Within GGA-PBE, GaAgSr2O4 [#123] (+4.5% shear deformation between [110] and [001]) is found to have a mean distance to the nearest neighbour of 2.145 Å, a shortest distance from Ga to its first shell of neighbours of 1.924 Å and a longest distance from Ga to its first shell of neighbours of 1.924 Å.

InN [P63/mmc] was studied in PET-MAD-S 1.6 (machine-learned potential), where its shear modulus (Hill average) equals 47.88 GPa, its Young's modulus (Hill average) equals 131.4 GPa, its energy relative to the wurtzite structure equals 360.8 meV/atom and its Poisson's ratio (Hill average) equals 0.373.

Within GGA-PBEsol, AlSc5N6 [#8] (remark: without LO-TO splitting) is found to have a highest zone-center phonon of 692 cm-1.

Within GGA-PBE, ordered Cd0.5Zn0.5S [#156] (in the CdZnSe2 lattice) is found to have a calculated band gap of 0.9 eV.

Within GGA-PBE, FeMnOS [#6] is found to have a formation energy of -0.8 eV/atom.

ordered ReS0.5Se1.5 [#156] was studied in r2SCAN meta-GGA (remark: doubtful: it includes the strain energy of another functional's geometry), where its formation energy equals -0.1 eV/atom.

Within HSE06 hybrid DFT, ordered Sn0.5Si0.5S2 [#5] is found to have a calculated band gap of 2.7 eV.

MgZr [#123] (in the PdMg lattice) was studied in WC (remark: without LO-TO splitting), where its highest zone-center phonon equals 405 cm-1.

Within GGA-PBE, CoAuCu [P3m1] (at 7.5 GPa) is found to have a change in volume of -4.264 %.

Within HSE06 hybrid DFT, Li2NiHfS4 [P2/m] is found to have a calculated smallest direct gap of 1.477 eV.

Ti3NbSi4 [#47] (biaxially strained by -0.75% in the (100) plane) was studied in GGA-PBE, where its calculated band gap equals 0.0 eV.

Al2B2N3P [P-6m2] was studied in HSE03, where its calculated band gap equals 1.2 eV.

Within PET-OMat-S (machine-learned potential), SnIn2NiO6 [#187] (biaxially strained by +1.2% in the (0001) plane) is found to have a volume of 13 Å³/atom.

ZnLiN [#215] was studied in DFT-LDA, where its hole mass (harmonic mean over directions) equals 0.356 m_e.

Within PBE+D3(BJ), LiBiOS [#129] is found to have a volume of 16 Å³/atom.

Within PET-OMat-S (machine-learned potential), SnAuIn3 [#8] (remark: doubtful) is found to have a bulk modulus of 36 GPa.

SnO2 [#186] was studied in PBE+D3(BJ), where its calculated smallest direct gap equals 1.640 eV. Measurements on SnO2 (P42/mnm) find a band gap of 3.6 eV (n-type).

A sheet of ZrPtSSe3 was studied in r2SCAN meta-GGA (remark: doubtful), where its ionization potential equals 5.7 eV.

Within GGA-PBE, InAlAsSb [R3m] (at 2 GPa) is found to have a lattice constant a of 4.330 Å, a lattice constant c of 21.10 Å, a density of 4.922 g/cm³, a mean distance to the nearest neighbour of 2.552 Å, a shortest distance from Al to its first shell of neighbours of 2.453 Å and a longest distance from Al to its first shell of neighbours of 2.651 Å.

beta-GaAlO3 [C2/m] (-1.5% uniaxial strain along [010]) was studied in GGA-PBE, where its electron effective mass equals 0.31 m_e.

Within GGA-PBE, NbGaO4 [#65] (biaxially strained by +1.5% in the (001) plane) is found to have a lowest optical phonon at the zone centre (negative if imaginary) of -50.35 cm⁻¹ and a mean electronic relative permittivity of 5.670.

Within GGA-PBEsol, HfCrN2 [P-6m2] is found to have a mean Fermi velocity of 1.611 10⁵ m/s.

Cu2ThSi2 [#139] was studied in PET-OMat-S (machine-learned potential), where its lowest optical phonon at the zone centre (negative if imaginary) equals 65.96 cm⁻¹.

ordered Si0.5Ge0.25Sn0.25 [#156] (external pressure of 4 GPa) was studied in LDA+SOC, where its lowest optical phonon at the zone centre (negative if imaginary) equals 43.36 cm⁻¹.